| Formula | Space group | System | Method | Remark | Isotropic hyperfine constant a(²⁹Si) [MHz] | Axial component b of the ²⁹Si hyperfine tensor (A∥ = a + 2b) [MHz] |
|---|---|---|---|---|---|---|
| diamond cubic Si | Fd-3m | interstitial Os, charge +1, spin 1/2, about D2d symmetry, nucleus: Si with 4 Si at 2.35 Å, 5.95 Å from the atom with the most spin, mean of 4 alike | r2SCAN on HSE06 geometries | sensitive to the k-mesh; the isotropic part lacks core polarization | -9.14 | -0.99 |
| 3C-SiC | F-43m | interstitial N, 3C polytype, charge +2, spin 1/2, about C2v symmetry, nucleus: Si with 4 C at 1.86 to 1.89 Å, 4.38 Å from the atom with the most spin, mean of 4 alike | r2SCAN on HSE06 geometries | the isotropic part lacks core polarization | -6.18 | -1.16 |
| β-silicon nitride | - | Pt(Si), charge -1, spin 1/2, about C1 symmetry, nucleus: Si with 4 N at 1.65 to 1.75 Å, 3.09 Å from the atom with the most spin | PBEsol on HSE06 geometries | the isotropic part lacks core polarization | -5.54 | -0.69 |
| α-quartz silicon dioxide | P3221 | N(i), charge -2, spin 1/2, about C1 symmetry, nucleus: Si with 4 O at 1.58 to 1.63 Å, 4.13 Å from the atom with the most spin | r2SCAN on HSE06 geometries | this charge is never the stable one; the isotropic part lacks core polarization | 1.26 | -0.14 |